1. Fe2CoMn2 (I4mm), neutral Mn vacancy (V_Mn) (next to 8 Fe), vs. pure elements, 25 atoms/cell: GGA-PBEsol defect formation enthalpy ΔHf 2.32 eV
2. Ga3PAs2 (Imm2), neutral P-on-Ga antisite (next to 3 As and 1 P), 30-atom cell, from the pure elements: r2SCAN+D3(BJ)-ATM (remark: doubtful: it includes the strain energy of another functional's geometry) defect formation enthalpy ΔHf 3.03 eV
3. AuCu3Sn4 (C2), neutral Cu vacancy (site 2 of 3), 32-atom cell, from the pure elements: r²SCAN (remark: doubtful: it includes the strain energy of another functional's geometry) defect formation enthalpy ΔHf 0.29 eV
4. Zr3GeO8 (I-42m), neutral Zr vacancy (V_Zr) (4-fold site), vs. pure elements, 24 atoms/cell: AM05 (remark: doubtful: it includes the strain energy of another functional's geometry) defect formation enthalpy ΔHf 16.71 eV
5. rock-salt HfC, neutral native Hf interstitial (Hf_i), supercell of 32 atoms, under hafnium-rich conditions: GGA-PBE defect formation enthalpy ΔHf 10.31 eV
6. Ga2AlAsSb2 (Cm), neutral As vacancy (V_As) (site 2 of 2), vs. pure elements, 36 atoms/cell: revTPSS (remark: doubtful: it includes the strain energy of another functional's geometry) defect formation enthalpy ΔHf 3.03 eV
7. Cu2InGaO4 (P-3m1), neutral H interstitial defect (H_i), vs. pure elements, 32 atoms/cell: PBE+D3(BJ) (remark: doubtful: it includes the strain energy of another functional's geometry) defect formation enthalpy ΔHf 0.62 eV
8. Hf4ZrSe9Te (P3m1), neutral Cu interstitial, 45-atom cell, from the pure elements: MACE-MPA-0 (machine-learned potential) (remark: doubtful: it includes the strain energy of another functional's geometry) defect formation enthalpy ΔHf 0.26 eV
9. ScCuOTe (Pmm2), neutral Sc vacancy (V_Sc), vs. pure elements, 32 atoms/cell: GGA-PBE defect formation enthalpy ΔHf 5.19 eV
10. HfZrWMo3 (R3m), neutral Mo-on-Hf antisite defect (Mo_Hf), vs. pure elements, 24 atoms/cell: DFT-LDA (remark: doubtful: it includes the strain energy of another functional's geometry) defect formation enthalpy ΔHf 1.90 eV
11. 4H-Ag (P63/mmc), neutral Ag interstitial, 36-atom cell, from the pure elements: SCC-DFTB (tight binding) defect formation enthalpy ΔHf 1.55 eV
12. RuPt (P-6m2), neutral Pt vacancy (V_Pt), supercell of 36 atoms, under platinum-rich conditions: GGA-PBEsol (remark: doubtful) defect formation enthalpy ΔHf 1.36 eV
13. Ga4Al4P5As3 (Cm), neutral As-on-P antisite (site 1 of 5), 32-atom cell, from the pure elements: GGA-PBEsol defect formation enthalpy ΔHf 0.22 eV
14. ZrSiS (P4/nmm), neutral Si vacancy (V_Si), vs. pure elements, 24 atoms/cell: GGA-PBEsol defect formation enthalpy ΔHf 2.19 eV
15. CdZnGe2O6 (R3), neutral Ge vacancy (V_Ge) (site 2 of 2), vs. pure elements, 40 atoms/cell: GGA-PBEsol defect formation enthalpy ΔHf 10.24 eV
16. WRuIr2O8 (Cmmm), neutral C interstitial, 24-atom cell, from the pure elements: PET-OMAD-S (machine-learned potential) defect formation enthalpy ΔHf 3.12 eV